* pre-reaction complex of the gas-phase oxidative addition Rh(CH2CHCH2)(CO) + SiH2Cl2 → Rh(CH2CHCH2)(SiH2Cl)Cl(CO), calculated as a singlet: ωB97X-D3(BJ) r(Si–Cl) of the scissile bond 2.08 Å, Mayer bond order (MBO) of the Si–Cl bond cleaved during the reaction 1.08, r_Rh–Si (bond formed during the reaction) 2.26 Å, Mayer bond order (MBO) of the Rh–Si bond created during the reaction 0.84, r_Rh–Cl (bond formed during the reaction) 3.27 Å, Mayer bond order (MBO) of the Rh–Cl bond created during the reaction 0.07
* product-side complex on the gas-phase ligand-exchange pathway from SnCl2 + SiH2I2 to SnClI + SiH2ClI, calculated as a singlet: ωB97X-D3(BJ) r_Si–Cl (bond formed during the reaction) 2.04 Å, Mayer bond order (MBO) of the Si–Cl bond created during the reaction 1.18
* gas-phase protonolysis TS for SiHClI2 + HI → SiHI3 + HCl, on the singlet surface: ωB97X-D3(BJ) breaking Si–Cl bond length 2.35 Å, Mayer bond order of the breaking Si–Cl bond 0.65, breaking H–I bond length 2.13 Å, Mayer bond order of the breaking H–I bond 0.27, Si-I distance (forming bond) 2.73 Å, Mayer bond order of the incipient Si···I bond 0.73
* gas-phase protonolysis TS for SiH2Cl2 + CH3CH2OH → SiH2ClOCH2CH3 + HCl, on the singlet surface: ωB97X-D3(BJ) breaking Si–Cl bond length 2.62 Å, Mayer bond order of the breaking Si–Cl bond 0.46, breaking H–O bond length 1.08 Å, Mayer bond order of the breaking H–O bond 0.62, Si-O distance (forming bond) 1.76 Å, Mayer bond order of the incipient Si···O bond 0.80
* first-order saddle point on the gas-phase ligand-exchange pathway from NbH2Cl3 + SiH4 to NbH3Cl2 + SiH3Cl, on the singlet surface: ωB97X-D3(BJ) Si-Cl distance (forming bond) 2.25 Å, Mayer bond order of the incipient Si···Cl bond 0.71
* first-order saddle point on the gas-phase ligand-exchange pathway from GeCl4 + SiF4 to GeCl3F + SiClF3, on the singlet surface: ωB97X-D3(BJ) Si-Cl distance (forming bond) 2.16 Å, Mayer bond order of the incipient Si···Cl bond 0.85